First-principles data

r²SCAN gives orthorhombic Ca$_{2}$B$_{2}$O$_{5}$ (P2$_{1}$2$_{1}$2$_{1}$) (remark: signs depend on the cell's orientation) a piezoelectric constant d14 of -0.6 pC/N, a piezoelectric constant d25 of 4.6 pC/N and a piezoelectric constant d36 of 1.5 pC/N.
r²SCAN predicts that hexagonal BaCa$_{2}$In$_{6}$O$_{12}$ (P$\bar{6}$) (remark: signs depend on the cell's orientation) has a piezoelectric constant d11 of -0.4 pC/N and a piezoelectric constant d22 of 2.0 pC/N.
r2SCAN+U and HSE06 predicts that tetragonal FeRhTeO$_{6}$ (P4$_{2}$nm) (remark: signs depend on the cell's orientation) has a piezoelectric constant d15 of 3.4 pC/N, a piezoelectric constant d31 of 1.4 pC/N and a piezoelectric constant d33 of -2.1 pC/N.
r2SCAN+rVV10 and HSE06 gives VP2S6 (P1) (remark: signs depend on the cell's orientation) a piezoelectric constant d31 of 0.0 pC/N, a piezoelectric constant d32 of -0.2 pC/N, a piezoelectric constant d33 of 0.9 pC/N, a piezoelectric constant d34 of 0.9 pC/N, a piezoelectric constant d35 of 1.0 pC/N and a piezoelectric constant d36 of -2.6 pC/N.
r2SCAN+rVV10 and r2SCAN predicts that orthorhombic Te$_{2}$SO$_{7}$ (Pmn2$_{1}$) (remark: signs depend on the cell's orientation) has a piezoelectric constant d15 of 24.6 pC/N, a piezoelectric constant d24 of -16.0 pC/N, a piezoelectric constant d31 of 5.4 pC/N, a piezoelectric constant d32 of -1.3 pC/N and a piezoelectric constant d33 of -36.1 pC/N.
r2SCAN+U and HSE06 gives BaCuFeF7 (Cc) (remark: signs depend on the cell's orientation) a piezoelectric constant d11 of -0.7 pC/N, a piezoelectric constant d12 of -0.8 pC/N, a piezoelectric constant d13 of -0.6 pC/N, a piezoelectric constant d15 of 2.0 pC/N, a piezoelectric constant d24 of 1.2 pC/N and a piezoelectric constant d26 of 2.5 pC/N.
r2SCAN+rVV10 and r2SCAN predicts that triclinic GaPTeSe$_{3}$ (P1) (remark: signs depend on the cell's orientation) has a piezoelectric constant d21 of 9.2 pC/N, a piezoelectric constant d22 of 7.3 pC/N, a piezoelectric constant d23 of -10.2 pC/N, a piezoelectric constant d24 of 0.2 pC/N, a piezoelectric constant d25 of 5.7 pC/N and a piezoelectric constant d26 of 5.0 pC/N.
r2SCAN+rVV10 and r2SCAN predicts that tetragonal Cd$_{2}$SeS (I$\bar{4}$2d) (remark: signs depend on the cell's orientation) has a piezoelectric constant d14 of -12.0 pC/N and a piezoelectric constant d36 of -11.8 pC/N.
r²SCAN predicts that β-LiAsSe$_{2}$ (remark: signs depend on the cell's orientation) has a piezoelectric constant d11 of -6.1 pC/N, a piezoelectric constant d12 of 0.4 pC/N, a piezoelectric constant d13 of 4.0 pC/N, a piezoelectric constant d15 of 0.8 pC/N, a piezoelectric constant d24 of -21.6 pC/N and a piezoelectric constant d26 of -7.4 pC/N.
r²SCAN predicts that CuMg2InS4 (I-42m) (remark: signs depend on the cell's orientation) has a piezoelectric constant d14 of 7.5 pC/N and a piezoelectric constant d36 of 8.8 pC/N.
r²SCAN gives monoclinic Mg$_{2}$VO$_{3}$(PO$_{4}$) (Cm) (remark: signs depend on the cell's orientation) a piezoelectric constant d31 of -5.4 pC/N, a piezoelectric constant d32 of 0.1 pC/N, a piezoelectric constant d33 of 3.2 pC/N and a piezoelectric constant d35 of 5.7 pC/N.
r²SCAN gives SrMg2MoN4 (Pmn21) (remark: signs depend on the cell's orientation) a piezoelectric constant d15 of 1.2 pC/N, a piezoelectric constant d24 of 17.3 pC/N, a piezoelectric constant d31 of 6.0 pC/N, a piezoelectric constant d32 of -0.7 pC/N and a piezoelectric constant d33 of -7.3 pC/N.